{"compound": "amorphous InGaZnO4 of low density (5.53 g/cm³)", "system": "H atom (of a hydroxyl; nearest O at 0.986 and 1.96 Å; its O has Ga at 1.94 Å (which has 4 O), Zn at 2.08 Å (4 O), Zn at 2.11 Å (4 O)) at interstitial H (charge +1; as a hydroxyl; nearest metals Zn at 2.5 Å, Ga at 2.5 Å, Zn at 2.5 Å, Ga at 2.7 Å and Zn at 3.0 Å)", "method": "HSE06 on r2SCAN geometries", "remark": "such values missed their lab check, which had only other elements; a learned potential made the glass", "NQCC C_Q for ²H [MHz]": 0.235, "quadrupolar asymmetry": 0.01}